Simulation summary

At the HSE06 hybrid DFT level, F as an interstitial at the interface of NiSi(010) on Si(001) (1.69×10¹⁴ per cm²) (remark: another sort of site lies lower; a lone dopant may differ; an idealized interface; the same calculation in r2SCAN failed its lab check) shows an energy relative to the main interface site (as an interstitial, in the interior of Si) of 1.31 eV, an energy relative to the main interface site (as an interstitial, in the interface) of 0.00 eV, an energy relative to the main interface site (in place of Si, in the first atomic layer of NiSi) of -0.72 eV and an energy relative to the main interface site (as an interstitial, in the interior of NiSi) of 2.93 eV.